Calculated properties

Crystal, Symmetry, System, Functional, Remark, Result
bare Ir(111), -, "band of the rock of CH3 bonded to Ir (2 modes per cell) at the reacting site before the step Me* + H* → CH4 (earlier: CH4 dissociates at a bond to H), 1.0 nm² cell", PBEsol, such values missed their lab check in r2SCAN+rVV10, harmonic wavenumber (intensity-weighted mean) 726 cm-1
Si2N2O, Cmc21, "F on O's site, net spin 1 μB at charge 0 and 0 μB at charge -1, in a metastable form at charge 0", HISS, "one charge is never the lowest (negative U); it has rearranged away from the named sites; one vibration describes it poorly; from an extrapolated curve; such barriers missed their lab check, and real ones can be far lower", classical capture barrier from the configuration-coordinate curves (hole capture at charge -1) 0.47 eV
the aqueous equilibrium [Ga(H2O)6]³⁺ + C5H10NO2S⁻ ⇌ [Ga(C5H10NO2S)(H2O)4]²⁺ + 2 H2O, -, "ligand, in any protonation state: L-methioninate", PBE0-D3(BJ)/SMD//B3LYP-D4 with no outer waters, the same calculation in ωB97M-V/SMD missed its lab check; the method's mean absolute error on like measurements is 10.0 log units, log10 of the binding constant at 25 °C 23.8
SiO₂/4H-SiC(112̄0) system with nitrogen incorporation, -, Si atom (bonded to 4 O at 1.60 to 1.64 Å; 5.2 Å from the defect's centre; 3.5 Å into the amorphous SiO2 from the interface) at interstitial H (charge +1; at the interface) in a stack, r²SCAN ΔSCF on HSE06 geometries, atoms' shifts narrowly missed their lab check; one small model of the interface; the frozen core made Si's shifts 12% too large in test molecules, core-level Si 2p binding-energy shift (relative to the same atom without the defect) 0.35 eV